Computed values

antiparallel bilayer SnS<sub>2</sub> sliding from AbC AcB to AbC BaC stacking, under a normal load of 1 GPa, stacking sequence read from the bottom, uppercase = anion | rev-vdW-DF2 (remark: not checked against measurements) | max. interlayer shear stress 601 MPa
sliding vdW homobilayer of GaSe (0° twist, initial stacking AbbA BccB, final stacking AbbA CaaC), under a normal load of 8 GPa, stacking sequence read from the bottom, uppercase = anion | r2SCAN+rVV10 (remark: not checked against measurements; the shear stress is rough) | max. interlayer shear stress 1471 MPa